Calculated properties

Q: What does r2SCAN+rVV10 give for amorphous Hf–Si–Zr–O–N (29 at.% Hf, 5.7 at.% Si, 3 at.% Zr, 36.1 at.% O and 26.2 at.% N) (remark: a learned potential made the glass; this method failed its lab check; its conductivities tend to be low)?
A: The Allen-Feldman thermal conductivity (600 K) is 0.895 W/(m K).

Task: estimate the r2SCAN+rVV10 result for amorphous Sn39In22Zn22Al17 oxide (remark: a learned potential made the glass).
Answer: density 5.94 g/cm³

Task: estimate the r2SCAN+rVV10 result for amorphous Al54K25Si16Sr5 oxide (remark: a learned potential made the glass; this method failed its lab check; its conductivities tend to be low).
Answer: Allen-Feldman thermal conductivity (100 K) 0.396 W/(m K), Allen-Feldman thermal conductivity (150 K) 0.540 W/(m K), Allen-Feldman thermal conductivity (200 K) 0.638 W/(m K), Allen-Feldman thermal conductivity (250 K) 0.707 W/(m K), Allen-Feldman thermal conductivity (400 K) 0.824 W/(m K) and Allen-Feldman thermal conductivity (500 K) 0.862 W/(m K)

Q: What does r2SCAN+rVV10 give for amorphous Al28.6Hf9.5O61.9 (remark: a learned potential made the glass)?
A: The Cahill-Pohl minimum thermal conductivity at 300 K is 1.2 W/(m K), the Cahill-Pohl minimum thermal conductivity at high temperature is 1.5 W/(m K), the longitudinal speed of sound is 6.37 km/s and the transverse speed of sound is 3.43 km/s.

Q: What does r2SCAN+rVV10 give for amorphous Si–O–N (35.8 at.% Si, 49.4 at.% O and 14.8 at.% N) (remark: a learned potential made the glass; the cells have voids)?
A: The harmonic heat capacity (500 K) is 0.966 J/(g K) and the harmonic heat capacity (600 K) is 1.03 J/(g K).

Task: estimate the DFT (r2SCAN) result for amorphous La13.4Si12.3Al6.9Ta3.6O63.9 (remark: a learned potential made the glass).
Answer: formation energy -3.292 eV/atom

Task: estimate the r2SCAN+rVV10 result for amorphous Zr77Al12Ti11 oxide (remark: a learned potential made the glass).
Answer: harmonic heat capacity (100 K) 0.183 J/(g K), harmonic heat capacity (150 K) 0.295 J/(g K), harmonic heat capacity (200 K) 0.383 J/(g K), harmonic heat capacity (250 K) 0.448 J/(g K), harmonic heat capacity (300 K) 0.496 J/(g K) and harmonic heat capacity (400 K) 0.558 J/(g K)

Task: estimate the r2SCAN+rVV10 result for amorphous Si21Sb13Te66 (remark: a learned potential made the glass).
Answer: density 4.92 g/cm³